Ti2GaAl3 in Cmmm by r²SCAN => formation energy from the elements -0.5 eV per atom
NiSb$_2$Ti$_6$ in P-62m by r²SCAN => bulk elastic modulus 122 GPa
AlCa$_2$Ni$_6$Si in R-3 by r²SCAN => mean Bader charge on calcium atoms 1.38 e, mean Bader charge on nickel atoms -0.73 e, mean Bader charge on aluminum atoms 1.50 e, mean Bader charge on silicon atoms 0.10 e
Rb6Br2Cl3F in C2/m by r2SCAN+rVV10 => calculated VBM–CBM gap 5.0 eV
FeSi in Pm-3m by r²SCAN => L* value 75, a* value -6, CIE 1976 b* coordinate 4, CIELAB chroma C* 7
EuF$_4$H$_2$ in Fddd by r²SCAN => volume per atom 12 Å³/atom
Br$_2$ClSrTl in Cmcm by r²SCAN => band gap E$_g$ neglecting spin-orbit coupling (r2SCAN) 4.13 eV
PtRh$_9$Ru$_2$ in P4/mmm by r²SCAN => optical absorption per unit volume of a small spherical particle in water between 400 and 700 nm 6.1 μm²/μm³, optical absorption per unit volume of a small spherical particle in water between 700 and 1350 nm 1.4 μm²/μm³
CsDy2Ag3Te5 in Cmcm by r2SCAN+rVV10 => mean Bader charge on cesium atoms 0.77 e, mean Bader charge on silver atoms 0.12 e, mean Bader charge on dysprosium atoms 1.78 e, mean Bader charge on tellurium atoms -0.94 e
AsLa$_4$S$_3$ in I4/mmm by r2SCAN+rVV10 => plasma frequency 4.94 eV, RMS Fermi velocity 7.36 ×10⁵ m/s, ρ$_{0λ}$ product 15.2 ×10⁻¹⁶ Ω m², minimum plasma frequency 4.77 eV, highest plasma frequency ω$_p$ in any direction 5.02 eV, ρλ product along the best axis 14.6 ×10⁻¹⁶ Ω m²
Ba2La2MnW2O12 in R-3m by r2SCAN+U => tungsten electric field gradient (V$_{zz}$) 15.5 ×10²¹ V/m², quadrupole asymmetry parameter for tungsten 0.00
YNi3P2 in C2/m by r²SCAN => optical absorption per unit volume of a small spherical particle in water between 400 and 700 nm 18 μm²/μm³, optical absorption per unit volume of a small spherical particle in water between 700 and 1350 nm 6.0 μm²/μm³
CoLa$_8$Pd$_2$Ru in P2/m, Mössbauer signal from 99Ru nuclei by r²SCAN => Ru IS vs. Ru metal 0.47 mm/s, e²qQ for Ru -0.31 mm/s, ruthenium electric field gradient (V$_{zz}$) -4.01 ×10²¹ V/m², quadrupole asymmetry parameter for ruthenium 0.18
ScPtP in P21/m by r²SCAN => mean Bader charge on scandium atoms 1.63 e, mean Bader charge on platinum atoms -0.80 e, mean Bader charge on phosphorus atoms -0.83 e
Sc4MgO in C2/c by r²SCAN => magnesium electric field gradient (V$_{zz}$) 0.96 ×10²¹ V/m², quadrupole asymmetry parameter for magnesium 0.34, magnitude of the Mg quadrupole coupling constant 4.62 MHz, highest NQR transition frequency for Mg 1.36 MHz, oxygen electric field gradient (V$_{zz}$) 0.65 ×10²¹ V/m², quadrupole asymmetry parameter for oxygen 0.22
magnesium metaniobate in P2$_1$/c by r²SCAN => 44 component of the elastic stiffness tensor in Voigt notation 49.0 GPa, 55 component of the elastic stiffness tensor in Voigt notation 79.9 GPa, 66 component of the elastic stiffness tensor in Voigt notation 66.4 GPa, 15 component of the elastic stiffness tensor in Voigt notation -15.8 GPa, 25 component of the elastic stiffness tensor in Voigt notation -10.2 GPa, 35 component of the elastic stiffness tensor in Voigt notation -7.3 GPa
C$_{12}$H$_{21}$NO in P2$_1$ by r2SCAN+rVV10 => occupation n_2p per C atom 2.9, occupied C 2p band centre relative to the VBM -4.83 eV, occupation n_1s per H atom 0.7, occupied H 1s band centre relative to the VBM -5.16 eV, occupation n_2p per O atom 4.8, occupied O 2p band centre relative to the VBM -3.62 eV
Pd6AgAu2 in C2/m by r²SCAN => 44 component of the elastic stiffness tensor in Voigt notation 72.5 GPa, 55 component of the elastic stiffness tensor in Voigt notation 38.0 GPa, 66 component of the elastic stiffness tensor in Voigt notation 73.7 GPa, 15 component of the elastic stiffness tensor in Voigt notation 19.5 GPa, 25 component of the elastic stiffness tensor in Voigt notation 1.3 GPa, 35 component of the elastic stiffness tensor in Voigt notation -21.3 GPa
LiCoP₂O₇ in No. 1 by r2SCAN+U => hole effective mass at 21° from the normal to the bc plane 3.6 m_e, effective mass of holes at 4° to the b-axis 7.4 m_e, hole effective mass at 18° from [10−1] 18 m_e
KPrS$_4$Si in P2$_1$ by r2SCAN+rVV10 => occupation n_3p per K atom 6.0, occupied K 3p band centre relative to the VBM -12.68 eV, occupation n_5d per Pr atom 1.7, occupation n_3p per Si atom 2.2, occupation n_3p per S atom 4.8, occupied S 3p band centre relative to the VBM -1.78 eV
Cr$_2$MnV in F-43m by r²SCAN => formation energy from the elements -0.1 eV per atom
MgMn$_4$S$_8$ in R-3m by r²SCAN => bulk elastic modulus 48 GPa
Ga$_2$Pd$_2$ScZn in P-3m1 by r²SCAN => gallium electric field gradient (V$_{zz}$) 8.19 ×10²¹ V/m², quadrupole asymmetry parameter for gallium 0.00, magnitude of the Ga quadrupole coupling constant 33.8 MHz, highest NQR transition frequency for Ga 16.9 MHz
Al$_5$Ni$_2$Y in Immm by r²SCAN (remark: metallic, and in good metals electrons carry most of the heat) => ratio of bulk to shear moduli (K/G) 1.61, longitudinal sound velocity v$_L$ 6.76 km s⁻¹, S-wave velocity V$_S$ 3.94 km s⁻¹, v$_m$ 4.37 km s⁻¹, Debye temp. 515 K, amorphous limit of the lattice thermal conductivity 1.3 W/mK